Computed values

Task: estimate the RPBE result for the L12 Al3Sc(111) / 3 atomic planes of N-terminated rock-salt TiN(111) / L12 Al3Sc(111) junction (listed from the bottom up, matched at 1:4:1 surface cells, strained by up to 2.3%, close-packed rows parallel, the two leads aligned) (remark: the same calculation in r2SCAN missed its lab check; an idealized interface).
Answer: work of adhesion (between the TiN and the upper Al3Sc) 2.95 J/m²